First-principles data

Crystal & Functional & Valence band step from the substrate to the film [eV] & Conduction band step from the substrate to the film [eV] \\
\hline
LuNiSb(110)/Ga2AsP(112) [zincblende (110)] heterojunction & r²SCAN+rVV10 with HSE06 band edges & 0.690 & -0.726 \\